First-principles data

When Hg3PbTe4 [#221] is calculated with TM, the DOS near EF (about ±0.2 eV) is 0.485 states/eV per atom. When TaCr5 [#65] is calculated with HSE06, the DOS near EF (about ±0.2 eV) is 0.426 states/eV per atom. When WOs2Ni [P4/mmm] (on the lattice of WFe2Ni) is calculated with LDA, the DOS near EF (about ±0.2 eV) is 0.392 states/eV per atom, the average band velocity magnitude at EF is 6.784 10⁵ m/s and the largest on-site spin moment is 0.000 Bohr magnetons. We ran WC on HfFe4Pt [#216] (UUDD spin arrangement) and found that its DOS near EF (about ±0.2 eV) is 1.577 states/eV per atom, its largest on-site spin moment is 1.642 Bohr magnetons and its energy relative to the FM-initialized state is 215.8 meV per Fe atom. We ran r2SCAN+D4 on Ga3NAs2 [#44] and found that its DOS near EF (about ±0.2 eV) is 0.020 states/eV per atom. We ran WC on La3B2C2N2 [#12] ((100)-plane biaxial strain: -0.5%) and found that its DOS near EF (about ±0.2 eV) is 0.223 states/eV per atom. We ran r²SCAN on AgInSe2 [#166] (uniaxial [11-20] strain of +2%) and found that its DOS near EF (about ±0.2 eV) is 0.191 states/eV per atom, its average band velocity magnitude at EF is 3.409 10⁵ m/s, its ΔE vs. the undeformed cell is 1.841 meV per atom and its uniaxial stress (tension positive) is 1.396 GPa. We ran SCAN on Hf2Si3N5 [#139] and found that its DOS near EF (about ±0.2 eV) is 0.179 states/eV per atom.